| formula | symmetry | system | method | remark | result | expt. |
|---|---|---|---|---|---|---|
| Pb3Hg2Te5 | R-3m | - | PET-MAD-S 1.6 (machine-learned potential) | - | elastic stiffness c11 51.82 GPa; elastic stiffness c12 41.42 GPa; elastic stiffness c13 34.06 GPa; elastic stiffness c33 59.70 GPa; elastic stiffness c44 4.48 GPa | - |
| VNa$_2$CsSe$_4$ | No. 121 | - | DFT-LDA | - | volume 29 Å³/atom | - |
| CrVB$_4$ | No. 51 | - | DFT (PBEsol) | without LO-TO splitting | maximum zone-center phonon frequency (no LO-TO splitting) 963 cm^-1 | - |
| Sn$_5$Co$_4$Fe | No. 123 | - | r2SCAN meta-GGA | - | theoretical band gap 0.0 eV | - |
| CaCu3O4 | Cmmm | - | HSE06 hybrid DFT | doubtful | theoretical band gap 2.6 eV | - |
| K$_4$RbCsI$_6$ | No. 12 | - | BEEF-vdW | doubtful: it includes the strain energy of another functional's geometry | formation energy per atom -1.7 eV/atom | - |
| ordered Sn$_{0.5}$Si$_{2.5}$N$_4$ | No. 6 | under +6.75% shear between [010] and [001] | DD-RSH-CAM | - | reflectivity R(λ = 589 nm) 10.39 %; index of refraction at 589 nm 1.951; imaginary part of the refractive index at 589 nm 0.000; index of refraction at 193 nm 2.350; imaginary part of the refractive index at 193 nm 0.153 | - |
| HfPtIn | P-62m | - | DFT (PBEsol) | - | volume 19 Å³/atom | - |
| Cu$_2$LiF$_6$ | No. 150 | - | SevenNet-l3i5 (machine-learned potential) | - | volume 11 Å³/atom | - |
| In$_2$IrCa | No. 63 | in the unit cell of SrIrIn$_2$ | r2SCAN meta-GGA | - | reflectivity R(λ = 589 nm) 50.80 %; index of refraction at 589 nm 2.509; imaginary part of the refractive index at 589 nm 2.844; index of refraction at 193 nm 1.268; imaginary part of the refractive index at 193 nm 1.889 | - |
| HfSe$_3$ | No. 63 | -0.5% isotropic strain within the (010) plane | v2-sregTM | - | theoretical smallest direct gap 0.661 eV | - |
| ordered GeSe$_{0.25}$Te$_{0.75}$ | No. 6 | pressurized to 2 GPa | HSE06 hybrid DFT | - | maximum first-shell bond length around germanium 3.313 Å; ΔV/V$_0$ -5.088 % | - |
| In3AlGa2P3Sb3 | P31m | - | DFT (PBEsol) | - | modulus of rigidity (Hill average) 30.04 GPa; aggregate Young's modulus Y (VRH) 76.94 GPa; elastic stiffness c11 102.7 GPa; elastic stiffness c12 41.09 GPa; elastic stiffness c13 28.72 GPa; elastic stiffness c33 123.2 GPa | - |
| Ca$_2$Si$_3$O$_8$ | No. 12 | - | MACE-MPA-0 (machine-learned potential) | - | modulus of rigidity (Hill average) 69.79 GPa; aggregate Young's modulus Y (VRH) 183.2 GPa; ν$_H$ 0.312; longitudinal wave speed c$_L$ in a polycrystal 8.564 km/s; polycrystalline shear wave velocity 4.474 km/s; θ$_D$^el 676.0 K | - |
| Bi2RuFeO6 | P4/mmm | at 5 GPa | OFR2 | - | magnetic moment 0.6 μ_B/atom | - |
| RuSr$_3$O$_6$ | No. 12 | [100] axis strained by -1.5%, remaining dimensions unchanged | WC | - | magnetic moment 0.2 μ_B/atom | - |
| Zr$_2$Hf$_3$N$_4$ | No. 12 | - | MACE-MPA-0 (machine-learned potential) | - | formation energy per atom -1.6 eV/atom | - |
| AlSH | P-6m2 | - | r2SCAN meta-GGA | - | volume 11 Å³/atom | - |
| ZnIr$_3$Cr$_2$ | No. 123 | - | WC | - | near-Fermi-level density of states (DOS, window half-width ≈ 0.2 eV) 0.778 states/eV per atom | - |
| NbMo$_3$CN$_2$ | No. 44 | - | DFT (PBEsol) | - | formation energy per atom -0.5 eV/atom | - |
| AgPdY$_2$ | No. 225 | - | DFT (PBEsol) | - | incompressibility 87 GPa | - |
| Co7Pd | P-6m2 | - | DFT (PBEsol) | - | a 5.028 Å; c lattice constant 4.037 Å; D$_{calc}$ 9.748 g/cm³; mean distance to the closest neighbouring atom 2.459 Å; shortest Co–neighbor distance in the first coordination shell 2.422 Å; maximum first-shell bond length around cobalt 2.607 Å | - |
| SrTe3 | P-421m | - | r2SCAN meta-GGA | - | conduction-band effective mass 0.37 m0 | - |
| Hg$_3$Pt$_3$La$_2$ | No. 38 | - | PET-OMAD-S (machine-learned potential) | - | incompressibility 84 GPa | - |
| Zr$_4$Si$_2$CN | No. 164 | in the unit cell of Ti$_4$Si$_2$CN | r2SCAN meta-GGA | - | elastic stiffness c33 608.2 GPa; elastic stiffness c44 258.3 GPa; ν$_H$ 0.318; longitudinal wave speed c$_L$ in a polycrystal 8.967 km/s; polycrystalline shear wave velocity 4.631 km/s; θ$_D$^el 664.2 K | - |
| InCoTiHf | No. 99 | -2% [110] uniaxial strain | PBEsol+DMFT | - | largest persistent d-electron local moment in the paramagnet 0.468 μB; max. instantaneous d moment 1.655 μB; m*/m$_{band}$ 1.415 | - |
| ordered Sr$_{0.75}$Ca$_{0.25}$S | No. 123 | - | DFT (PBEsol) | - | volume 26 Å³/atom | - |
| Al$_2$RuSr | No. 63 | in the unit cell of SrNiAl$_2$ | SCAN+rVV10 | - | theoretical band gap 0.0 eV | - |
| C14H18Br2At2N2 | P-1 | - | r2SCAN meta-GGA | - | a 7.734 Å; b-axis length 8.406 Å; c lattice constant 8.750 Å; D$_{calc}$ 2.605 g/cm³; mean distance to the closest neighbouring atom 1.297 Å; shortest N–neighbor distance in the first coordination shell 1.352 Å | - |
| Sn$_2$GaNi$_4$Sb | No. 139 | - | SOGGA11 | - | formation energy per atom -0.1 eV/atom | - |
| NbIrCuAl | P42/mmc | - | DFT (PBEsol) | - | near-Fermi-level density of states (DOS, window half-width ≈ 0.4 eV) 0.539 states/eV per atom; ΔE relative to the F$\bar{4}$3m configuration 142.9 meV/atom | - |
| SnO | Pmn21 | +3.6% shear strain between [001] and [010] | HSE06+D3(BJ) | - | theoretical band gap 2.1 eV | unstrained SnO (P4/nmm): band gap = 0.7 eV |